Relaxed structures from a DFT study of O substituting for N at the Σ7 (21-30) twin boundary in WC-type TaN

They can include metastable forms and reference structures, such as a clean host or a free molecule. Learned potentials proposed many of the starting structures, and made any amorphous part.

A slab (N103OTa104, net moment 4 μB), relaxed in r2SCAN with the first 28 atoms held:
208
Lattice="5.7695 7.7693 0 -5.7695 7.7693 0 0 0 38.08" pbc="T T F"
Ta -1.44 5.169 16.648
Ta 1.444 5.169 16.648
Ta -1.441 12.938 16.648
Ta 1.444 12.938 16.648
N -4.325 9.43 16.895
N -1.441 9.43 16.895
N 1.444 9.43 16.895
N 4.329 9.43 16.895
Ta 0.002 0.177 17.309
N 0.002 3.797 17.265
Ta -2.883 7.946 17.309
Ta 0.002 7.946 17.309
Ta 2.886 7.946 17.309
N -2.883 11.566 17.265
N 0.002 11.566 17.265
N 2.886 11.566 17.265
Ta -1.44 2.842 18.586
Ta 1.444 2.842 18.586
Ta -1.441 10.611 18.586
Ta 1.444 10.611 18.586
N -1.44 4.866 19.39
N 1.444 4.866 19.39
N -1.441 12.635 19.39
N 1.444 12.635 19.39
Ta -4.325 6.804 19.675
Ta -1.44 6.804 19.675
Ta 1.444 6.804 19.675
Ta 4.328 6.804 19.675
N -1.44 2.701 6.496
N 1.445 2.684 6.51
N 1.442 10.443 6.51
N -1.441 10.489 6.509
Ta -4.334 8.593 6.698
Ta -1.448 8.619 6.692
Ta 1.454 8.585 6.691
Ta 4.332 8.615 6.692
N -1.441 5.189 7.612
N 1.464 5.187 7.609
O -1.441 12.958 7.607
N 1.424 12.955 7.607
Ta -0.003 3.591 7.691
Ta -2.91 11.332 7.702
Ta 0.027 11.332 7.702
Ta 2.891 11.359 7.691
N -1.441 7.904 8.541
N 4.329 7.88 8.541
N -4.328 7.891 8.559
N 1.446 7.892 8.553
Ta -2.882 6.261 8.692
Ta 0 6.26 8.694
Ta 2.867 6.273 8.724
Ta 0.022 14.044 8.723
N -1.441 2.966 9.336
N 1.442 2.963 9.339
N -1.44 10.742 9.334
N 1.446 10.732 9.338
Ta 0 1.295 9.646
Ta -2.884 9.065 9.646
Ta 0.002 9.065 9.645
Ta 2.888 9.064 9.645
N -1.441 5.74 10.336
N 1.447 5.741 10.337
N -1.441 13.504 10.328
N 1.441 13.51 10.338
Ta -2.882 4.072 10.635
Ta 0.001 4.072 10.635
Ta 2.886 4.07 10.637
Ta 0.002 11.839 10.636
N -4.325 8.521 11.27
N -1.441 8.521 11.266
N 1.444 8.521 11.269
N 4.328 8.521 11.268
Ta -2.883 6.851 11.598
Ta 0.001 6.852 11.598
Ta 2.887 6.851 11.6
Ta 0.001 14.62 11.6
N -1.441 3.52 12.234
N 1.444 3.52 12.234
N -1.44 11.289 12.234
N 1.445 11.29 12.233
Ta 0.002 1.851 12.552
Ta -2.883 9.62 12.551
Ta 0.002 9.62 12.551
Ta 2.886 9.62 12.551
N -4.325 6.284 13.202
N -1.441 6.284 13.201
N 1.444 6.284 13.202
N 4.329 6.284 13.201
Ta -2.883 4.62 13.547
Ta 0.002 4.62 13.547
Ta 2.886 4.62 13.548
Ta 0.002 12.39 13.548
N -4.326 9.075 14.144
N -1.441 9.075 14.143
N 1.444 9.075 14.144
N 4.329 9.075 14.144
Ta -2.883 7.399 14.476
Ta 0.002 7.399 14.475
Ta 2.886 7.399 14.476
Ta 0.002 15.169 14.476
N -1.441 3.966 14.973
N 1.444 3.966 14.973
N -1.441 11.735 14.973
N 1.444 11.735 14.973
Ta 0.002 2.434 15.483
Ta -2.883 10.203 15.483
Ta 0.002 10.203 15.483
Ta 2.887 10.203 15.483
N -4.325 7.06 15.993
N -1.44 7.06 15.993
N 1.444 7.061 15.993
N 4.329 7.06 15.993
N -1.44 2.618 20.654
N 1.444 2.619 20.654
N -1.44 10.388 20.654
N 1.444 10.388 20.654
Ta -2.883 4.212 20.8
Ta 0.002 4.212 20.801
Ta 2.887 4.212 20.801
Ta 0.002 11.981 20.8
N -4.325 7.662 21.545
N -1.44 7.662 21.545
N 1.444 7.662 21.545
N 4.329 7.662 21.545
Ta 0.002 1.48 21.74
Ta -2.883 9.249 21.74
Ta 0.002 9.249 21.74
Ta 2.887 9.249 21.74
N -1.441 4.839 22.407
N 1.444 4.839 22.407
N -1.441 12.608 22.407
N 1.444 12.608 22.407
Ta -2.883 6.501 22.681
Ta 0.002 6.501 22.681
Ta 2.887 6.501 22.681
Ta 0.002 14.27 22.681
N -1.441 2.041 23.363
N 1.444 2.041 23.363
N -1.441 9.81 23.363
N 1.444 9.81 23.363
Ta 0.002 3.718 23.688
Ta -2.883 11.488 23.688
Ta 0.002 11.488 23.688
Ta 2.887 11.488 23.688
N -4.325 7.046 24.305
N -1.441 7.046 24.305
N 1.444 7.046 24.305
N 4.329 7.046 24.305
Ta 0.002 0.946 24.641
Ta -2.883 8.716 24.641
Ta 0.002 8.716 24.641
Ta 2.886 8.716 24.641
N -1.441 4.266 25.283
N 1.444 4.266 25.283
N -1.441 12.036 25.283
N 1.444 12.036 25.283
Ta -2.883 5.942 25.579
Ta 0.002 5.942 25.579
Ta 2.886 5.942 25.579
Ta 0.002 13.711 25.579
N -4.325 9.288 26.254
N -1.441 9.288 26.254
N 1.444 9.288 26.254
N 4.329 9.288 26.254
Ta 0.002 3.171 26.598
Ta -2.883 10.94 26.598
Ta 0.002 10.94 26.598
Ta 2.886 10.94 26.598
N -4.325 6.495 27.16
N -1.441 6.495 27.16
N 1.444 6.495 27.16
N 4.329 6.495 27.16
Ta 0.002 0.402 27.537
Ta -2.883 8.171 27.537
Ta 0.002 8.171 27.537
Ta 2.886 8.171 27.537
N -1.441 3.824 28.082
N 1.444 3.824 28.082
N -1.441 11.593 28.082
N 1.444 11.593 28.082
Ta -2.883 5.397 28.441
Ta 0.002 5.397 28.441
Ta 2.887 5.397 28.441
Ta 0.002 13.166 28.441
N -4.325 8.51 29.053
N -1.441 8.511 29.053
N 1.444 8.511 29.053
N 4.329 8.511 29.053
Ta -1.44 2.62 29.771
Ta 1.444 2.62 29.77
N -4.325 6.072 29.837
N -1.441 6.072 29.837
N 1.444 6.072 29.837
N 4.329 6.072 29.837
Ta -1.44 10.389 29.77
Ta 1.444 10.389 29.77
Ta -2.883 7.56 30.338
Ta 0.002 7.56 30.338
Ta 2.887 7.56 30.338
Ta 0.002 15.329 30.338
N 0.002 3.842 30.745
N -2.883 11.611 30.745
N 0.002 11.611 30.745
N 2.887 11.611 30.745
Ta -1.441 5.165 31.577
Ta 1.444 5.165 31.577
Ta -1.441 12.934 31.577
Ta 1.444 12.934 31.577

A slab (N103OTa104, net moment 3.6 μB), relaxed in r2SCAN with the first 28 atoms held:
208
Lattice="5.7695 7.7693 0 -5.7695 7.7693 0 0 0 38.08" pbc="T T F"
Ta -1.44 5.169 16.648
Ta 1.444 5.169 16.648
Ta -1.441 12.938 16.648
Ta 1.444 12.938 16.648
N -4.325 9.43 16.895
N -1.441 9.43 16.895
N 1.444 9.43 16.895
N 4.329 9.43 16.895
Ta 0.002 0.177 17.309
N 0.002 3.797 17.265
Ta -2.883 7.946 17.309
Ta 0.002 7.946 17.309
Ta 2.886 7.946 17.309
N -2.883 11.566 17.265
N 0.002 11.566 17.265
N 2.886 11.566 17.265
Ta -1.44 2.842 18.586
Ta 1.444 2.842 18.586
Ta -1.441 10.611 18.586
Ta 1.444 10.611 18.586
N -1.44 4.866 19.39
N 1.444 4.866 19.39
N -1.441 12.635 19.39
N 1.444 12.635 19.39
Ta -4.325 6.804 19.675
Ta -1.44 6.804 19.675
Ta 1.444 6.804 19.675
Ta 4.328 6.804 19.675
N -1.441 2.68 6.497
N 1.444 2.68 6.497
N -1.441 10.449 6.497
N 1.444 10.449 6.497
Ta -4.326 8.598 6.691
Ta -1.441 8.598 6.691
Ta 1.444 8.598 6.691
Ta 4.328 8.598 6.691
N -1.441 5.185 7.613
N 1.444 5.185 7.613
N -1.441 12.954 7.613
N 1.444 12.954 7.613
Ta 0.002 3.586 7.689
Ta -2.883 11.355 7.689
Ta 0.001 11.355 7.689
Ta 2.886 11.355 7.689
N -4.325 7.903 8.546
N -1.441 7.903 8.546
N 1.444 7.903 8.546
N 4.329 7.903 8.546
Ta -2.883 6.259 8.695
Ta 0.002 6.258 8.695
Ta 2.886 6.259 8.695
Ta 0.002 14.028 8.695
N -1.441 2.969 9.335
N 1.444 2.969 9.335
N -1.441 10.738 9.335
N 1.444 10.738 9.335
Ta 0.002 1.299 9.643
Ta -2.883 9.069 9.643
Ta 0.002 9.069 9.643
Ta 2.886 9.069 9.643
N -1.441 5.742 10.337
N 1.444 5.742 10.337
N -1.441 13.511 10.337
N 1.444 13.511 10.337
Ta -2.883 4.073 10.634
Ta 0.002 4.073 10.634
Ta 2.886 4.073 10.634
Ta 0.002 11.843 10.634
N -4.325 8.523 11.267
N -1.441 8.523 11.267
N 1.444 8.523 11.267
N 4.329 8.523 11.267
Ta -2.883 6.853 11.597
Ta 0.001 6.853 11.597
Ta 2.886 6.853 11.597
Ta 0.002 14.623 11.597
N -1.441 3.522 12.234
N 1.444 3.522 12.234
N -1.441 11.291 12.234
N 1.444 11.291 12.234
Ta 0.002 1.853 12.55
Ta -2.883 9.622 12.55
Ta 0.002 9.622 12.55
Ta 2.886 9.622 12.55
N -4.325 6.285 13.201
N -1.441 6.285 13.201
N 1.444 6.285 13.201
N 4.329 6.285 13.201
Ta -2.883 4.621 13.545
Ta 0.002 4.622 13.545
Ta 2.886 4.621 13.545
Ta 0.002 12.391 13.545
N -4.326 9.076 14.144
N -1.441 9.076 14.144
N 1.444 9.076 14.144
N 4.329 9.076 14.144
Ta -2.883 7.4 14.475
Ta 0.002 7.4 14.475
Ta 2.886 7.4 14.475
Ta 0.002 15.169 14.475
N -1.441 3.967 14.973
N 1.444 3.967 14.973
N -1.441 11.736 14.973
N 1.444 11.736 14.973
Ta 0.002 2.435 15.482
Ta -2.883 10.204 15.482
Ta 0.002 10.204 15.482
Ta 2.887 10.204 15.482
N -4.325 7.06 15.993
N -1.441 7.06 15.993
N 1.444 7.061 15.993
N 4.329 7.06 15.993
N -1.44 2.619 20.654
N 1.444 2.619 20.654
N -1.44 10.388 20.654
N 1.444 10.388 20.654
Ta -2.883 4.212 20.801
Ta 0.002 4.212 20.801
Ta 2.886 4.212 20.8
Ta 0.002 11.981 20.801
N -4.325 7.662 21.545
N -1.441 7.662 21.545
N 1.444 7.662 21.546
N 4.329 7.662 21.545
Ta 0.002 1.479 21.739
Ta -2.883 9.249 21.739
Ta 0.002 9.249 21.739
Ta 2.887 9.249 21.739
N -1.44 4.839 22.407
N 1.444 4.839 22.407
N -1.441 12.608 22.407
N 1.444 12.608 22.407
Ta -2.883 6.501 22.681
Ta 0.002 6.501 22.681
Ta 2.887 6.501 22.681
Ta 0.002 14.27 22.681
N -1.441 2.042 23.363
N 1.444 2.041 23.363
N -1.44 9.811 23.363
N 1.444 9.811 23.363
Ta 0.002 3.719 23.688
Ta -2.883 11.488 23.688
Ta 0.002 11.488 23.688
Ta 2.887 11.488 23.689
N -4.326 7.046 24.306
N -1.44 7.046 24.306
N 1.444 7.048 24.306
N 4.329 7.048 24.306
Ta 0.002 0.947 24.641
Ta -2.883 8.715 24.64
Ta 0.002 8.716 24.641
Ta 2.887 8.717 24.642
N -1.44 4.267 25.285
N 1.444 4.266 25.283
N -1.441 12.036 25.283
N 1.444 12.036 25.285
Ta -2.883 5.942 25.581
Ta 0.002 5.942 25.58
Ta 2.886 5.944 25.577
Ta 0.001 13.711 25.58
N -4.325 9.288 26.253
N -1.441 9.288 26.253
N 1.444 9.292 26.255
N 4.329 9.292 26.255
Ta 0.004 3.173 26.601
Ta -2.883 10.939 26.599
Ta -0.001 10.942 26.601
Ta 2.887 10.943 26.601
N -4.326 6.493 27.162
N -1.439 6.493 27.162
N 1.445 6.499 27.16
N 4.328 6.499 27.16
Ta 0.001 0.403 27.537
Ta -2.883 8.168 27.532
Ta 0.003 8.172 27.536
Ta 2.887 8.177 27.538
N -1.438 3.826 28.085
N 1.449 3.83 28.08
N -1.445 11.6 28.08
N 1.441 11.595 28.085
Ta -2.883 5.399 28.45
Ta 0.006 5.397 28.443
Ta 2.887 5.406 28.432
Ta -0.002 13.166 28.443
N -4.331 8.504 29.048
N -1.435 8.504 29.047
N 1.444 8.517 29.058
N 4.329 8.517 29.058
Ta 1.431 2.592 29.744
Ta -1.427 10.361 29.744
Ta -1.428 2.627 29.77
N -4.329 6.076 29.841
N -1.437 6.076 29.841
N 1.449 6.074 29.838
N 4.324 6.073 29.838
Ta 1.432 10.396 29.77
Ta -2.883 7.572 30.34
Ta 0.008 7.559 30.34
Ta 2.887 7.564 30.333
Ta -0.004 15.328 30.339
O 2.887 3.946 30.598
N 0.044 3.854 30.775
N -0.04 11.623 30.776
N 2.887 11.614 30.753
Ta -1.437 5.179 31.582
Ta 1.409 5.283 31.632
Ta 1.441 12.948 31.582
Ta -1.405 13.052 31.633
